Crystal & Symmetry & Case & Method & Remark & Result & measured \\
\hline
tetragonal AuNi$_2$MgN & #123 & Co$_\text{Mg}$ center, 1 of 6 replaced & HSE06 & doubtful & cell spin magnetic moment 1.829 μB; largest atomic spin magnetic moment 2.036 μB & - \\
Sr2ScNbO6 & P21/c & (010) surface, 8.5 Å film & HSE03 & - & electron affinity χ 2.48 eV & - \\
tetragonal V$_5$B$_2$Ge & #140 & O$_\text{i}^{0}$ center, 32 atoms/cell & SOGGA11 & - & DOS near E$_F$ (about ±0.4 eV) 0.472 states/eV per atom & - \\
orthorhombic AlGaCa$_2$ & #63 & H$_\text{i}^{0}$ center, relative to the pure elements, supercell of 32 atoms & AM05 & doubtful: it includes the strain energy of another functional's geometry & defect formation energy -0.43 eV & - \\
γ-CuTi-type AgTi & - & vanadium substitutional on titanium, 1 of 16 replaced & r2SCAN & - & a-axis lattice constant 2.893 angstrom; unit-cell edge length c 8.129 angstrom; mean dopant–neighbour distance over the 12 closest atoms 2.846 angstrom; volume change per atom -0.770 % & - \\
tetragonal HfFeMnSi$_2$ & #119 & (100) face, 7.4 Å thick layer & r2SCAN & doubtful & WF 4.56 eV & - \\
orthorhombic AlNaK$_2$P$_2$ & #72 & Hg$_\text{Na}$ center, x_Hg = 10% & r2SCAN & - & a-axis lattice constant 6.637 angstrom; length of lattice vector b 14.58 angstrom; unit-cell edge length c 6.266 angstrom; mean dopant–neighbour distance over the 12 closest atoms 3.174 angstrom; volume change per atom 0.358 % & - \\
trigonal InYSe$_3$ & #156 & Vac$_\text{In}^{0}$ center, relative to the pure elements, supercell of 35 atoms & r2SCAN+D3(BJ)-ATM & doubtful: it includes the strain energy of another functional's geometry & defect formation energy 4.33 eV & - \\
beta-indium monoselenide & - & - & r2SCAN+rVV10 & - & effective mass of electrons 0.11 m0 & InSe (phase not stated): electron mass 0.143 m_e \\
TiMoCu & P4/nmm & (100) surface, 4.7 Å film & r2SCAN+D3(BJ) & - & surface formation energy 3.15 J m-2 & - \\
tetragonal Ti$_2$Zr$_2$GeSi & #99 & Ar$_\text{i}^{0}$ center, 24 atoms/cell & optB86b-vdW & - & DOS near E$_F$ (about ±0.4 eV) 0.722 states/eV per atom & - \\
triclinic Zn$_2$Ag$_3$CuSi$_2$S$_8$ & #1 & - & PBEsol & - & m$_h$* (harmonic average over directions) 0.706 m0; ΔH$_{mix}$ relative to Cu$_2$ZnSiS$_4$ (Pmn21) and Ag$_2$ZnSiS$_4$ (Pmn21) 8.317 meV per atom & - \\